Simulation summary

[ωB97M-V//ωB97X-D3(BJ)] gaseous RuBr3⁻, anion of: ruthenium tribromide: GS spin multiplicity = 5
[rev-vdW-DF2] CH2C(O)CHNCH adsorbed on Cu(111): q_Bader(ads) = -0.73 e, work-function difference between the surface with and without the adsorbate, one adsorbate per 0.9 nm² = -0.50 eV, highest unscaled harmonic adsorbate frequency ω_max = 3112 1/cm
[scalar-relativistic Hartree-Fock] an isolated pair of neutral Be and V atoms, lowest electronic state found, spin-unrestricted (remark: unlike r2SCAN's): net number of unpaired spins at a separation of 0.15 Å = 1, net number of unpaired spins at a separation of 0.2 Å = 3, net number of unpaired spins at a separation of 1.3 Å = 5, net number of unpaired spins at a separation of 1.4 Å = 5
[ωB97M-V//ωB97X-D3(BJ)] gaseous TaF4(PMe3), name: tetrafluoro(trimethylphosphine)tantalum (remark: not checked against measurements): adiabatic IE = 6.09 eV
[HSE06 ΔSCF] GeO2 film on the Ge(110) substrate, mean line of the regular Ge atoms inside the Ge in a stack (remark: one small model of the interface): difference of the Ge 2p binding energy from that of gaseous GeH4 (the solid's counted from the valence band maximum of Ge, and the gas's from the vacuum level) = -7.54 eV
[transition-state theory on rev-vdW-DF2//r²SCAN+rVV10] clean Ru(0001), reaction C2H3O2* + H2O → AcOH + OH* at a full inhibitor layer of acetic acid (bound by AcOH → C2H3O2* + ½ H2; 7.6 per nm²), in-plane cell area 1.57 nm², pressure of the gas 10 Pa (remark: r2SCAN+rVV10 missed its lab check on layers' densities and losses): log10 of the back-reaction rate constant in s⁻¹ at 250 °C = 12.7, Ea,des of the gaseous product at 250 °C (Arrhenius) = 0.65 eV, base-10 logarithm of the product desorption rate constant in s⁻¹ at 250 °C = 12.9, log10 of the reaction probability per impingement at T = 250 °C = -11.4
[binary-encounter-Bethe (BEB) theory on Hartree-Fock orbitals with an ωB97M-V threshold] gaseous CoCp(N2), name: (cyclopentadienyl)(dinitrogen)cobalt (remark: not checked against measurements; Hartree-Fock's electronic state may differ from DFT's): total electron-impact ionization cross section Q_ion(50 eV) = 15.2 Å², total electron-impact ionization cross section Q_ion(70 eV) = 16.5 Å², total electron-impact ionization cross section Q_ion(100 eV) = 16.6 Å², total electron-impact ionization cross section Q_ion(200 eV) = 14.0 Å², total electron-impact ionization cross section Q_ion(500 eV) = 8.70 Å², total electron-impact ionization cross section Q_ion(1000 eV) = 5.43 Å²
[RPBE//r²SCAN+rVV10] monolayer MoS2, with one top S in 16 missing, etch step HBr(g) → Br (on 1 Mo) + H (on 2 Mo) (HBr splitting its H-Br bond, starting over Mo and S), 1.40 nm² cell (remark: not checked against measurements): reaction barrier with respect to the adsorbed reactant = 0.81 eV, ΔETS (relative to the separated reactants) = 0.94 eV, reverse activation energy = 0.29 eV, effective activation energy Ea,eff (largest uphill climb from any state to a later one) = 0.94 eV
[rev-vdW-DF2//r²SCAN+rVV10] TiN(111) with θ(O) = 1 at the next N sites and θ(H) = 1/3 on top of the O, reaction O-H* + MoCl5 → O-MoCl4* + HCl, slab cell with a surface area of 0.93 nm² (remark: r2SCAN+rVV10 missed its lab check on barriers; the saddle may be that of another motion): saddle-point energy relative to the isolated reactants = -0.76 eV
[optB86b-vdW on r²SCAN geometries] tetragonal CuAl2 [I4/mcm], W diffusion via vacancies, Al sublattice, paired with V_Al, rich limits at the elemental references or the onset of spontaneous vacancy formation, other compounds not considered (remark: the same calculation in r2SCAN missed its lab check; diffusion in real samples may be far faster): Ea for diffusion, equilibrium cv, Cu-rich = 2.03 eV, Ea for diffusion, equilibrium cv, Al-rich = 2.27 eV
[TASK on r²SCAN+rVV10 geometries] a shorted capacitor of polar (Pca21) Hf0.5Zr0.5O2 (111) between Ru(0001) electrodes, 6 cation planes thick, ordered alloy, hcp Ru strained to fit the film, abrupt single-domain model, polarization counted from cubic fluorite, with 1 O added for each outermost cation at its top interface, polarized away from the top interface (remark: not checked against measurements): ΔΦBn (top interface, vs. stoichiometric interface) = 0.98 eV
[r2SCAN] orthorhombic TiSi2 [Cmcm], off-center substitutional Pt at the Ti site: defect relaxation volume (216-site supercell) = 7.6 Å³, d_min(defect–Si) = 2.30 angstrom, displacement of the Pt defect atom from its site center = 0.75 angstrom, Bader charge on the Pt point-defect atom = -1.62 e
[HSE06 ΔSCF on r²SCAN geometries] In-Ga-Zn oxide (amorphous, 1:1:4 metal atomic ratio), In atom (with a share of the trapped electrons; neighbours O at 2.06, 2.21, 2.29 and 2.31 Å; nearest metal Zn at 2.61 Å; 2.68 Å from the defect) at interstitial H (charge -1; as a hydroxyl; nearest metals Zn at 2.4 Å, Zn at 2.6 Å, Zn at 2.6 Å, Ga at 2.7 Å and In at 2.7 Å) (remark: not checked against measurements; a learned potential made the glass; the structure isn't a minimum in HSE06; it may ionize in a larger cell; metals trap two of the electrons, and in HSE06 such forms are almost never as stable as charge +1; without the cell's charged background, about 0.2 eV higher per unit of positive charge): indium 3d core-level binding energy minus its mean value in the film without defects = -0.96 eV
[scalar-relativistic r²SCAN] isolated neutral Zn–In diatomic system, lowest electronic state identified: E(HOMO) at a distance of 1.3 Å = -5.16 eV, E(HOMO) at a distance of 1.4 Å = -4.95 eV, E(HOMO) at a distance of 1.5 Å = -4.77 eV, E(HOMO) at a distance of 1.6 Å = -4.53 eV, E(HOMO) at a distance of 1.8 Å = -4.23 eV, E(HOMO) at a distance of 2 Å = -3.99 eV
[scalar-relativistic PBE0] isolated neutral Ga–Y diatomic system, lowest state found, classical two-body scattering using the repulsive portion of V(R), COM collision energy (remark: not checked against measurements): momentum-transfer cross section at 100 eV = 4.28 Å², momentum-transfer cross section at 300 eV = 2.60 Å², momentum-transfer cross section at 1000 eV = 1.42 Å², momentum-transfer cross section at 3000 eV = 0.752 Å²
[HISS] interstitially incorporated O2 molecule in underdense amorphous InGaZnO4 (density 5.24 g cm⁻³) (remark: a learned potential made the glass; not checked against measurements, and a related check on crystals missed): standard deviation over sites beside voids of the effective correlation energy U = 0.50 eV
[r²SCAN+rVV10] RuO4 adsorbed at the fluorinated (-111) face of monoclinic HfO2, 18.3 F per square nanometre, associative (non-dissociative) adsorption at 0.76 nm⁻² (remark: not checked against measurements; the surface is metastable, as it has a lower form; a bond of the surface opens): adsorbate binding energy Eb (more negative = stronger binding) = -0.70 eV
[HSE06 ΔSCF on r²SCAN geometries] amorphous In-Ga-Zn oxide (In:Ga:Zn = 10:1:1), O atom (of a hydroxyl; neighbours Zn at 1.97 Å (which has 4 O), In at 2.28 Å (6 O), In at 2.45 Å (6 O); H at 0.992 Å; 0.99 Å from the defect) at interstitial H (charge -1; as a hydroxyl; nearest metals In at 2.6 Å, Zn at 2.6 Å, In at 2.7 Å, In at 2.8 Å and Zn at 2.9 Å) (remark: a learned potential made the glass; it may ionize in a larger cell; metals trap two of the electrons, and in HSE06 such forms are almost never as stable as charge +1; without the cell's charged background, about 0.2 eV higher per unit of positive charge): oxygen 1s core-level binding energy minus its mean value in the film without defects = 1.38 eV
[PBEsol (partly with r²SCAN force constants) + T-matrix and Boltzmann transport] 4H-SiC, P interstitial, 4H polytype, +3 charge state, defect concentration 1×10²⁰ cm⁻³, free-carrier scattering neglected, directionally averaged (remark: the same calculation in r2SCAN missed its lab check on dopants that give free carriers; the defect's scattering is probably a little low; from a small supercell, whose images affect the defect strongly; the force constants are rough): thermal conductivity (lattice part, 200 K) = 429 W m⁻¹ K⁻¹, thermal conductivity (lattice part, 400 K) = 166 W m⁻¹ K⁻¹, thermal conductivity (lattice part, 600 K) = 108 W m⁻¹ K⁻¹
[CCSD(T)//PBE0-D3(BJ)] gas-phase reaction LaCl2(OMe) → LaCl2 + OMe (remark: not checked against measurements): bond dissociation enthalpy (BDE) at 298 K = 487.9 kJ/mol
[RPBE on rescaled r²SCAN geometries] cubic Rh [Fm-3m], substrate-free layer, 1.1 nm thick, parallel to the (111) plane, thickness: 5 atomic layers, top-side adsorbate: ordered H at 8 atoms/nm², temperature: 300 K, transport direction: [10-1] (remark: not checked against measurements; functionals differ widely on its moments): ballistic electrical conductance per unit transverse length = 23.6 G₀/nm, area-normalized ballistic conductance = 1.64 ×10¹⁵ S/m², bulk-normalized ballistic conductance per area = 0.727, (σ/τ)/(σ/τ)_bulk at equal constant τ = 0.538, ballistic conductance relative to the clean film along the same crystal direction = 0.902
[PBEsol] rutile modification of TiO2, (100) film strained 25% of the way to the lattice of MoO2, space group C2, the ideal rutile cell's axes (remark: not checked against measurements; its symmetry isn't settled; undoped rutile TiO2 comes out much too soft): mean Ti polar displacement along the a axis = 0.000 angstrom, b component of the average Ti polar displacement = 0.000 angstrom, mean Ti polar displacement ⟨uc⟩ = 0.000 angstrom, ionic contribution to the polarization based on formal charges = 0.0 μC cm⁻²
[transition-state theory on r²SCAN+rVV10] organosilicate glass (SiCOH) with two methyl groups to three Si (modelled as Si27C18O45H54), reaction Si-CH3 + H2 → Si-H + CH4 of one molecule with one Si-CH3 bond, at one 1.84 Å bond picked as typical, with the attacked Si bonded to 3 O and 1 C, and the leaving C to 3 H and 1 Si at angles of 110°, 110° and 111° to the bond (remark: not checked against measurements; the glass is a bond-switching model; other bonds change too; may be several orders of magnitude too high; no tunnelling or back reaction): log₁₀ k (k in s⁻¹, from the reactant complex, 25 °C) = -43.2, base-10 logarithm of the per-bond reaction rate in s⁻¹ under equilibrium with the gas phase (p = 1 bar, T = 25 °C) = -44.5
[r²SCAN+rVV10] isolated slab with 8 metal-atom layers built from bulk ferroelectric Pca21 Hf0.5Zr0.5O2 in the (110) orientation, [001] polar axis, layer-by-layer Hf/Zr ordering, biaxial strain ε = -1.5%, adsorbate-free (remark: not checked against measurements): cation layer 1–2 spacing (surface layer = 1, avg. of both sides) = 1.345 angstrom, cation layer 2–3 spacing (surface layer = 1, avg. of both sides) = 2.216 angstrom, cation layer 3–4 spacing (surface layer = 1, avg. of both sides) = 1.528 angstrom, cation layer 4–5 spacing (surface layer = 1, avg. of both sides) = 2.124 angstrom
[r²SCAN-D4//ωB97X-D3(BJ)] appearance of H⁺ from gaseous TaHCl2 under electron impact (co-products: TaCl2 + 2 e⁻) (remark: not checked against measurements; a ground state's spin is unsure): thermochemical onset at 0 K = 16.65 eV
[r²SCAN+rVV10//rev-vdW-DF2] orthorhombic NiSi(001) slab [Pnma], outer planes as cut: Ni/Ni/Si/Si at depths of 0.0/0.7/1.3/2.2 Å, axes: 5.2 × 3.4 × 5.6 Å (remark: not checked against measurements): E_surf (at mid-range chemical potentials) = 3.22 J/m²
[PBEsol (partly with r²SCAN force constants) + T-matrix and Boltzmann transport] c-BAs, substitutional C on the B site, charge 0, 1 unpaired e⁻, defect conc. 1E20/cm³ (remark: the same calculation in r2SCAN missed its lab check; leaves out scattering by the defect's spin or reorientation; rough, as its electronic state depends on the k-points; sensitive to a small gap between the defect's levels): reduction in lattice thermal conductivity at room temperature = 80 %, excess thermal resistivity at room temperature = 3.2 m K/kW
[ωB97X-D3(BJ)] gaseous BCl(NEtMe), name: chloro(ethylmethylamido)boron: boron–chlorine distance = 1.758 angstrom, boron–nitrogen distance = 1.379 angstrom, ∠Cl–B–N = 126 °
[LAK on r²SCAN geometries] non-crystalline In-Zn oxide of metal composition In:Zn = 1:3, Zn atom (bonded to 3 O; to 4 O without the defect; 2.25 Å from the defect) at interstitial H (charge -1; as a hydroxyl; nearest metals Zn at 2.2 Å, Zn at 2.3 Å, Zn at 2.4 Å, Zn at 2.6 Å and In at 2.8 Å) (remark: such values missed their lab check; a learned potential made the glass; it may ionize in a larger cell; metals trap two of the electrons, and in HSE06 such forms are almost never as stable as charge +1): ⁶⁷Zn quadrupole coupling C_Q (eQV_zz/h) = 28.2 MHz
[rev-vdW-DF2//r²SCAN+rVV10] amorphous Al2O3 with 7.2 OH per nm², carrying the product of O-H* + Ru(PhEt)(Et-chd) → O-Ru(PhEt)(Et-chd·H)*, reaction Ru(PhEt)(Et-chd·H)* + H2 → RuH(PhEt)(Et-chd·H)* + H* (with that H on an atom that held the fragment), 1.11 nm² cell (remark: not checked against measurements; a product has no bond to the surface, and might desorb; one patch of a glass that a learned potential made; other bonds change too; the reference surface relaxed to a lower form; the slab has a lower form; the surface rearranged as it relaxed): ΔEr for forming the adsorbed products from the non-interacting reactants = -1.09 eV
[RPBE] CSL Σ5 symmetric tilt grain boundary on (210), tilt axis [001], in fcc Al (remark: the same calculation in r2SCAN missed its lab check): γGB = 0.497 J/m²
[RPBE//rev-vdW-DF2] COOH(ads) → CO(ads) + OH(ads) on Mo(111): forward activation barrier from the adsorbed reactant = 0.16 eV